crystal  space group  theory  absorption of a small sphere in water (400 to 700 nm) [μm²/μm³]  absorption of a small sphere in water (700 to 1350 nm) [μm²/μm³]
Sc5Pd2  Ibam  r2SCAN  20  5.5
SrZn2InAl  I4mm  r2SCAN  15  7.2